Mg4TiSiO8 (C2/m, monoclinic), Vac_O^0 (next to 3 Mg and 1 Ti), pure-element reservoirs, 28-atom supercell
functional: DFT (r2SCAN)
formation energy: 6.78 eV

MnCo2Al4 (R-3m, rhombohedral), Co_Mn^0, 42 atoms per supercell
functional: DFT (PBEsol)
mean outward shift of the defect site's first shell of neighbours: -0.022 Å
largest shift of a host atom: 0.077 Å

Ni4Cu3Al (100) surface (I4/mmm, tetragonal), 5.4 Å thin film
functional: N12
work function: 4.51 eV

double perovskite Sr2AlTaO6 (Fm-3m)
functional: hybrid DFT (HSE06)
theoretical widest gap near the Fermi level: 5.144 eV
theoretical gap between filled and empty levels: 5.144 eV

Sr3Au2Sn2 (C2/m, monoclinic), Vac_Sn^0, pure-element reservoirs, 28-atom supercell
functional: hybrid DFT (HSE06)
remark: doubtful: it includes the strain energy of another functional's geometry
formation energy: 1.37 eV

MgZrSb (001) surface (I4/mmm, tetragonal), 22.1 Å thin film
functional: DFT (PBEsol)
density of states within about 0.2 eV of the Fermi level: 0.479 states/eV per atom

PbI2 (P3m1), sheet, 2 layers
functional: r2SCAN+rVV10
electron affinity: 3.72 eV

Hf3TiN2 (Amm2, orthorhombic), Vac_N^0 (next to 4 Hf and 2 Ti), 24 atoms per supercell
functional: DFT (r2SCAN)
density of states within about 0.4 eV of the Fermi level: 0.480 states/eV per atom

Sc4CuAu3Ga4 (Pm, monoclinic)
functional: PET-MAD-S 1.6 (machine-learned potential)
volume: 17.8 Å³/atom

Ti3AuAl2 (Cmmm, orthorhombic)
functional: SCAN+rVV10
remark: doubtful: it includes the strain energy of another functional's geometry
formation energy: -0.58 eV/atom

Sn3Te4 (R-3m, rhombohedral), As_Sn (site 2 of 2), 1 out of 12
functional: DFT (r2SCAN)
density of states within about 0.4 eV of the Fermi level: 0.455 states/eV per atom

LaAgAl4Ge2 (R-3m), neutral Ge vacancy, 32-atom cell, from the pure elements
functional: DFT (PBEsol)
formation energy: 1.84 eV

ZrGeSSe3 (Cmc21), sheet, 1 layer
functional: SG4
ionization potential: 5.01 eV

GaAlS3 (R32, rhombohedral), Vac_Al^0, pure-element reservoirs, 70-atom supercell
functional: DFT (LDA)
remark: doubtful: it includes the strain energy of another functional's geometry
formation energy: 6.21 eV

TiNi5 (F-43m, cubic)
functional: SevenNet-l3i5 (machine-learned potential)
shear modulus (Hill average): 75.18 GPa
Young's modulus (Hill average): 203.2 GPa
elastic constant C11: 307.9 GPa
elastic constant C12: 188.4 GPa
elastic constant C44: 87.70 GPa
highest zone-centre vibration of the computed cell: 406.1 cm⁻¹

In3Ga2PAs4 (010) surface (Cm, monoclinic), 4.2 Å thin film
functional: DFT (PBEsol)
ionization potential: 5.21 eV